Computed values

According to r²SCAN+D4, the (201) facet of TiSe3 (titanium triselenide) [P2_1/m] has a surface energy γ of 0.2 J m-2.

At the r²SCAN level, the (170) surface of DyPdCd2 [Cmcm] shows a surface energy γ of 1.1 J m-2.

According to r²SCAN, the Ga4La3 (3-2-12) surface [R-3] has a surface energy γ of 0.9 J m-2.

According to LDA, the Ta2Te (001) surface [P4/nmm] has a surface energy γ of 0.2 J m-2.

According to r²SCAN, the FeSm2BaTe5 (101) surface [I4/mcm] has a surface energy γ of 0.4 J m-2.

At the r²SCAN+rVV10 level, the Pb4La5 (010) surface [Pnma] shows a surface energy γ of 0.9 J m-2.

According to r²SCAN, the Pd3NbTa2 (102) surface [Pmma] has a surface energy γ of 2.3 J m-2.

According to r²SCAN+rVV10, the SnZrSe4 (015) surface [Imm2] has a surface energy γ of 0.3 J m-2.

According to r²SCAN+rVV10, the GaAuSr (121) surface [Imm2] has a surface energy γ of 0.9 J m-2.

According to r²SCAN, the Hg2MgTe3 (33-1) surface [Cc] has a surface energy γ of 0.2 J m-2.

At the r²SCAN level, the AlSiSe3 (0001) surface [P-31m] shows a surface energy γ of 0.0 J m-2.

At the r²SCAN level, the Cr3N2 (10-14) surface [R-3c] shows a surface energy γ of 1.7 J m-2.